## titanium niobium boride TiNb₃B₄ (Pmm2)
LDA results
near-Fermi-level density of states (DOS, window half-width ≈ 0.2 eV): 0.282 states/eV per atom